Calculated properties

When the transition state for gas-phase addition of HF to RuOF4 to form Ru(OH)F5 (singlet pathway) is calculated with ωB97X-D3(BJ) (remark: spin-contaminated), the length of the breaking H–F bond is 1.27 Å, the MBO of the breaking H–F bond is 0.35, the bond-forming Ru···F distance is 2.03 Å, the MBO of the forming Ru–F bond is 0.58, the bond-forming H···O distance is 1.15 Å and the MBO of the forming H–O bond is 0.56.

We ran ωB97X-D3(BJ) on the gas-phase adduct of RuOF4 with HCOOH preceding protonolysis to RuO(HCOO)F3 and HF (singlet state) and found that its H-F bond distance (bond that forms during the reaction) is 1.52 Å and its Mayer bond order (MBO) of the H–F bond created during the reaction is 0.16.

We ran ωB97X-D3(BJ) on the product complex for the gas-phase protonolysis reaction InF3 + PH3 → In(PH2)F2 + HF (singlet state) and found that its H-F bond distance (bond that forms during the reaction) is 1.00 Å and its Mayer bond order (MBO) of the H–F bond created during the reaction is 0.76.

We ran ωB97X-D3(BJ) on the gas-phase adduct of Rh(NH2)F5 with NH3 preceding protonolysis to Rh(NH2)2F4 and HF (multiplicity: doublet) (remark: spin-contaminated) and found that its H-F bond distance (bond that forms during the reaction) is 1.85 Å and its Mayer bond order (MBO) of the H–F bond created during the reaction is 0.07.

We ran ωB97X-D3(BJ) on the SiF4 + SiHCl3 → SiCl3SiF3 + HF silylation transition state in the gas phase (singlet pathway) and found that its bond-forming H···F distance is 1.15 Å and its MBO of the forming H–F bond is 0.43.

When the Ti(CH3O)3F + CH3OH → Ti(CH3O)4 + HF TS (protolysis, gas phase) (singlet pathway) is calculated with ωB97X-D3(BJ), the bond-forming H···F distance is 1.12 Å and the MBO of the forming H–F bond is 0.53.